Simulation summary

[LAK on r²SCAN geometries] glassy In2O3, O atom (bonded to 4 In at 2.10 to 2.32 Å) (the higher in coupling of 2 such), defect-free, melt-quenched sample 3 (remark: such values missed their lab check; a learned potential made the glass): ¹⁷O C_Q = 1.90 MHz
[LAK on r²SCAN geometries] a-In–Ga–Zn–O with cation ratio In:Ga:Zn = 2:3:1, O atom (bonded to 2 In and 1 Ga; 2.25 Å from the defect) at an O vacancy (charge 0; the missing O was bonded to 2 In, 1 Ga and 1 Zn; nearest metals Ga at 1.6 Å, In at 1.7 Å, Zn at 2.1 Å, In at 2.5 Å and In at 3.5 Å) (remark: such values missed their lab check; a learned potential made the glass): ¹⁷O C_Q = 4.87 MHz
[LAK on r²SCAN geometries] a-In–Ga–Zn–O with cation ratio In:Ga:Zn = 1:1:2, O atom (bonded to 2 Ga and 2 Zn; 3.44 Å from the defect) at interstitial H (charge -1; as a hydroxyl; nearest metals Zn at 2.3 Å, Zn at 2.3 Å, Ga at 2.5 Å, Ga at 2.8 Å and In at 3.0 Å) (remark: such values missed their lab check; a learned potential made the glass; metals trap two of the electrons, and in HSE06 such forms are almost never as stable as charge +1): ¹⁷O C_Q = 2.72 MHz
[r2SCAN] a-In–Ga–Zn–O with cation ratio In:Ga:Zn = 2:1:1, O atom (bonded to 2 In and 2 Zn; 3.33 Å from the defect) at an O vacancy (charge 0; the missing O was bonded to 3 In and 1 Zn; nearest metals Zn at 1.7 Å, In at 1.8 Å, In at 2.2 Å, In at 2.6 Å and Zn at 3.5 Å) (remark: such values missed their lab check; a learned potential made the glass): ¹⁷O C_Q = -2.33 MHz, EFG asymmetry parameter η = 0.74
[r2SCAN] glassy InGaZnO4, O atom (bonded to 2 In, 1 Ga and 1 Zn; 3.73 Å from the defect) at interstitial H (charge -1; as H on metal; nearest metals Zn at 1.6 Å, Zn at 1.8 Å, In at 2.7 Å, In at 2.7 Å and Zn at 3.2 Å) (remark: such values missed their lab check; a learned potential made the glass; usually not the lowest form at this charge; includes a lasting rearrangement of the glass): ¹⁷O C_Q = 2.92 MHz, EFG asymmetry parameter η = 0.68
[r²SCAN with semicore states] a-In–Ga–Zn–O with cation ratio In:Ga:Zn = 3:1:2, O atom (bonded to 2 In and 2 Zn at 1.94 to 2.32 Å), defect-free, melt-quenched sample 7 (remark: such values missed their lab check; a learned potential made the glass): ¹⁷O C_Q = 2.71 MHz
[HSE06 on r²SCAN geometries] a-In–Ga–Zn–O with cation ratio In:Ga:Zn = 1:3:6, O atom (bonded to 3 Ga; 2.83 Å from the defect) at an O vacancy holding one H (charge -1; as H on metal; the missing O was bonded to 1 Ga and 3 Zn; nearest metals Ga at 1.7 Å, Zn at 2.0 Å, Zn at 2.7 Å, Zn at 3.1 Å and Zn at 3.2 Å) (remark: such values missed their lab check; a learned potential made the glass; it may ionize in a larger cell; metals trap two of the electrons, and in HSE06 such forms are almost never as stable as charge +1): ¹⁷O C_Q = 5.57 MHz
[r2SCAN] amorphous In-Zn oxide (In:Zn = 1:1), O atom (bonded to 3 In and 1 Zn at 2.13 to 2.24 Å), defect-free, quenched sample 3 (remark: such values missed their lab check; a learned potential made the glass): ¹⁷O C_Q = -1.93 MHz, EFG asymmetry parameter η = 0.67